First-principles data

crystal; case; functional; transition-state Bader charge of the reacting Sb atom [e]; transition-state Bader charge of the reacting Ga atom [e]; transition-state Bader charge of the reacting As atom [e]; transition-state Bader charge of the reacting H atom [e]
GaAs(110) clean surface; "reaction AsH3(g) → AsH2* + H* (dissociative adsorption; AsH2 goes to the Ga atom and H to the Sb atom) at two bonded surface atoms (bare Ga and bare Sb), cell cross-section 1.35 nm² parallel to the surface"; r²SCAN+rVV10; -0.17; 0.69; 0.39; -0.23